DFT results

When Mg2SrAs2 (C2/m) is calculated with GGA-PBEsol, the K_0 is 51 GPa.
We ran PET-OMat-S (machine-learned potential) on CaSr2SSe2 (C2/c) and found that its K_0 is 44 GPa.